{"formula": "Y2Pd2Ga", "sg": "Immm", "xc": "DFT (r2SCAN)", "wavelength (dip in reflectance) [nm]": 400, "reflectance (dip in reflectance) [%]": 31}
{"formula": "CaLaCu2", "sg": "Fm-3m", "xc": "DFT (r2SCAN)", "wavelength (dip in reflectance) [nm]": 610, "reflectance (dip in reflectance) [%]": 34}
{"formula": "La6PtS5", "sg": "C2/m", "xc": "r²SCAN+rVV10", "wavelength (dip in reflectance) [nm]": 500, "reflectance (dip in reflectance) [%]": 11}
{"formula": "SrCuZnAl intermetallic", "sg": "R3m", "xc": "DFT (r2SCAN)", "wavelength (dip in reflectance) [nm]": 400, "reflectance (dip in reflectance) [%]": 35}